Crystal  Symmetry  System  Theory  Remark  Result
C7H9NO2Se  P1, triclinic  under uniaxial strain of +2.4% in the [001] direction, other dimensions fixed  r2SCAN+D3(BJ)  doubtful: a control may not isolate what it is meant to, or may not be quite as described  ΔE vs. the undeformed cell 0.553 meV atom⁻¹; axial stress under uniaxial loading (tensile positive) 0.721 GPa
Ag3Sn  P63/mmc  -0.8% biaxial strain in the (10-10) plane  PET-OMat-S (machine-learned potential)  -  ΔE vs. the undeformed cell 0.655 meV atom⁻¹; average of the two in-plane principal stresses (tension taken as positive) -0.670 GPa
beta-molybdenum monoboride  Cmcm, orthorhombic  +1.6% uniaxial strain parallel to [010]  r2SCAN+D3(BJ)-ATM  -  ΔE vs. the undeformed cell 3.428 meV atom⁻¹; axial stress under uniaxial loading (tensile positive) 6.522 GPa
Ge4RuP4  P1, triclinic  -1.5% uniaxial strain parallel to [100]  MACE-MPA-0+D3(BJ) (machine-learned potential)  -  ΔE vs. the undeformed cell 1.137 meV atom⁻¹; axial stress under uniaxial loading (tensile positive) -1.337 GPa
Ga5PAs4  Imm2, orthorhombic  ε_biax = +1.5% in the (001) plane  PBEsol  -  ΔE vs. the undeformed cell 3.394 meV atom⁻¹; average of the two in-plane principal stresses (tension taken as positive) 1.700 GPa
Hf2Zr2Se7Te  Pm, monoclinic  under uniaxial strain of +1.5% in the [100] direction, other dimensions fixed  rev-vdW-DF2  -  ΔE vs. the undeformed cell 1.635 meV atom⁻¹; axial stress under uniaxial loading (tensile positive) 1.429 GPa
Sn4GeTe5  I4/mmm  +1.5% uniaxial strain along [001]  PBEsol  -  ΔE vs. the undeformed cell 2.622 meV atom⁻¹; axial stress under uniaxial loading (tensile positive) 1.865 GPa
NaBa2O6At  Fm-3m, cubic  -1.2% uniaxial strain parallel to [001]  PBEsol  -  ΔE vs. the undeformed cell 1.120 meV atom⁻¹; axial stress under uniaxial loading (tensile positive) -1.837 GPa
NdNiAl2  Cmcm  -1% uniaxial strain along [001]  PBEsol  doubtful: the cells may be in different spin or electronic states, so their differences needn't come from the stated change  ΔE vs. the undeformed cell 0.642 meV atom⁻¹
Ba2FePtO6  Fm-3m, cubic  ε_biax = +1.6% in the (110) plane  MACE-MPA-0 (machine-learned potential)  -  ΔE vs. the undeformed cell 5.359 meV atom⁻¹; average of the two in-plane principal stresses (tension taken as positive) 3.864 GPa
MnFeCo3Ni3  P4mm  +2.4% biaxial strain in the (001) plane  PET-OMat-S (machine-learned potential)  -  ΔE vs. the undeformed cell 6.521 meV atom⁻¹; average of the two in-plane principal stresses (tension taken as positive) 3.652 GPa
SbSe2  C2/m, monoclinic  ε_biax = +1% in the (001) plane  PET-OMat-S+D3(BJ) (machine-learned potential)  -  ΔE vs. the undeformed cell 0.915 meV atom⁻¹; average of the two in-plane principal stresses (tension taken as positive) 0.506 GPa